Simulation summary

Calculations on a two-dimensional (2D) nanosheet of Pt<sub>3</sub>Se<sub>4</sub>S<sub>2</sub> with GFN1-xTB (tight binding) (remark: doubtful: the cell and its end members may not have kept one structure) yield an enthalpy of mixing from the two-dimensional end members PtSe<sub>2</sub> and PtS<sub>2</sub> of the same structure type of -9.135 meV per atom.